DFT results

With r2SCAN, we obtain for Ba2AlRuO6 (Fm-3m) an electron DOS mass mde of 1.6 m0, a CB effective density of states at 300 K of 5e+19 per cm³, an energy separation to the next conduction band of the same spin of 0.49 eV, an effective hole mass of 2.6 m0, a density-of-states mass md* for holes of 3.1 m0 and an effective density of states in the valence band at 300 K of 1.4e+20 per cm³. Calculations on RbMnUS₃ (Cmcm) with r²SCAN+rVV10 yield a Bader volume averaged over Rb sites of 27.5 Å^3, a Bader volume averaged over Mn sites of 13.2 Å^3, a Bader volume averaged over U sites of 20.3 Å^3 and a Bader volume averaged over S sites of 31.3 Å^3.